DFT results

Task: estimate the r2SCAN meta-GGA result for BeCd3S3Te [R3m].
Answer: lowest Γ-point phonon frequency excluding acoustic modes (imaginary reported as negative) 46.37 cm^-1

Task: estimate the DFT (PBEsol) result for strontium orthoplumbate (Sr2PbO4) [P21/m].
Answer: lowest Γ-point phonon frequency excluding acoustic modes (imaginary reported as negative) -105.2 cm^-1, ⟨ε_∞⟩ 3.899 and long-wavelength refractive index n_∞ averaged over polarisation directions 1.974

Task: estimate the PET-MAD-S 1.6 (machine-learned potential) result for ScGeTe [P4/nmm].
Answer: lowest Γ-point phonon frequency excluding acoustic modes (imaginary reported as negative) 74.31 cm^-1

Task: estimate the HSE06 hybrid DFT result for Y2RhGe [Amm2].
Answer: lowest Γ-point phonon frequency excluding acoustic modes (imaginary reported as negative) 74.64 cm^-1

Task: estimate the r²SCAN+rVV10 result for GeSe [Cmcm] (on the lattice of GeTe).
Answer: lowest Γ-point phonon frequency excluding acoustic modes (imaginary reported as negative) 28.72 cm^-1

Q: What does PET-OMAD-S (machine-learned potential) give for silicon disulfide (SiS2) [P3221]?
A: The lowest Γ-point phonon frequency excluding acoustic modes (imaginary reported as negative) is 63.97 cm^-1.

Task: estimate the DFT (PBEsol) result for IrCr7 [I4/mmm] (remark: doubtful).
Answer: lowest Γ-point phonon frequency excluding acoustic modes (imaginary reported as negative) 129.8 cm^-1

Q: What does HSE06 hybrid DFT give for PdLu [Cmcm] (fixed YPd cell)?
A: The lowest Γ-point phonon frequency excluding acoustic modes (imaginary reported as negative) is 80.40 cm^-1.

Task: estimate the r2SCAN meta-GGA result for NiAuO2 [P63/mmc] (fixed AuRhO2 cell).
Answer: lowest Γ-point phonon frequency excluding acoustic modes (imaginary reported as negative) 51.19 cm^-1

Q: What does DFT (PBEsol) give for wurtzite indium(III) phosphide?
A: The lowest Γ-point phonon frequency excluding acoustic modes (imaginary reported as negative) is 50.23 cm^-1.

Q: What does r2SCAN meta-GGA give for SiC2N4 [Pn-3m] (external pressure of 2 GPa)?
A: The lowest Γ-point phonon frequency excluding acoustic modes (imaginary reported as negative) is -123.3 cm^-1, the ⟨ε_∞⟩ is 2.479, the long-wavelength refractive index n_∞ averaged over polarisation directions is 1.575 and the birefringence (n_e − n_o) is 0.000.

Q: What does HSE06 hybrid DFT give for Zr2Se [P63/mmc] (+1.5% (11-20) biaxial strain, out-of-plane dimension fixed)?
A: The lowest Γ-point phonon frequency excluding acoustic modes (imaginary reported as negative) is 84.04 cm^-1.